hexagonal LiBaSb [P63/mmc], (11-24) face by r2SCAN+rVV10 → surface energy 0.7 J/m²
rhombohedral CaLa3ZnAl5Th4Si6O10 [R3m] by HSE → calculated band gap 0.0 eV